Computed values

DFT-HSE06 predicts that an ultrathin sheet of Sb₄PTe₅ (middle pair) (remark: doubtful) has a WF of 5.06 eV.